First-principles data

Calculations on CoMnTa2 (space group No. 225) with r²SCAN yield a net magnetic moment μ of 0.4 μB/atom. With r²SCAN, we obtain for La2Mg15Sc2 (space group No. 166) a net magnetic moment μ of 0.1 μB/atom. With r²SCAN, we obtain for Ca3Mn2N4 (space group No. 52) a net magnetic moment μ of 0.0 μB/atom. Calculations on Ti6Co5Pt (space group Immm) with r²SCAN yield a net magnetic moment μ of 0.5 μB/atom. Calculations on Co2RhTi5Zr2 (space group No. 127) with r²SCAN yield a net magnetic moment μ of 0.0 μB/atom. With r²SCAN, we obtain for Ca3Hf2N6Pu (space group No. 12) a net magnetic moment μ of 0.3 μB/atom. Calculations on Mn3V4W (space group No. 123) with r²SCAN yield a net magnetic moment μ of 0.0 μB/atom. With r2SCAN+U, we obtain for CrW3(PO4)6 (space group P1) a net magnetic moment μ of 0.0 μB/atom. With r²SCAN, we obtain for D019 Ga3Pu a net magnetic moment μ of 0.0 μB/atom. With r2SCAN+U, we obtain for Eu4NiRe2O12 (space group R3m) a net magnetic moment μ of 1.6 μB/atom. With r²SCAN, we obtain for BiGdO6Ra2 (space group No. 148) a net magnetic moment μ of 0.0 μB/atom. With r2SCAN+U, we obtain for Br2Cu4O12PbSe4 (space group No. 15) a net magnetic moment μ of 0.0 μB/atom. Calculations on BaUNbO6 (space group P-31c) with r2SCAN+U yield a net magnetic moment μ of 0.1 μB/atom. With r²SCAN, we obtain for Ag6BiF12 (space group P-1) a net magnetic moment μ of 0.0 μB/atom. Calculations on V12Ga3Sn (space group Pmmm) with r²SCAN yield a net magnetic moment μ of 0.0 μB/atom. Calculations on La4GaGe2 (space group I-42d) with r²SCAN yield a net magnetic moment μ of 0.0 μB/atom. With r2SCAN+U, we obtain for FeMg2O6W (space group No. 1) a net magnetic moment μ of 0.0 μB/atom. With r2SCAN+U, we obtain for CoCr3O16P4 (space group No. 6) a net magnetic moment μ of 0.2 μB/atom. With r²SCAN, we obtain for Ag2Pt3 (space group No. 139) a net magnetic moment μ of 0.0 μB/atom. Calculations on Mn7O12Sr (space group No. 204) with r2SCAN+U yield a net magnetic moment μ of 1.4 μB/atom. With r²SCAN, we obtain for AmO6RhSr3 (space group No. 167) a net magnetic moment μ of 0.0 μB/atom. With r²SCAN, we obtain for Mn4Nb3V (space group No. 123) a net magnetic moment μ of 0.3 μB/atom. Calculations on O12Pd3Rh4Sr (space group No. 204) with r²SCAN yield a net magnetic moment μ of 0.1 μB/atom. With r2SCAN+rVV10, we obtain for CeK3Pu2S6 (space group No. 12) a net magnetic moment μ of 0.9 μB/atom.